According to DFT (r2SCAN), Mo-for-Ru substitution at the Σ5 (310)[001] symmetric tilt grain boundary in RuAl of CsCl type (Ru-site substitution, d = 1.7 Å from the GB plane, GB area per solute 0.84 nm²) (remark: not checked against measurements) has a segregation energy from a substitutional site in bulk RuAl (negative if bound) of -0.32 eV.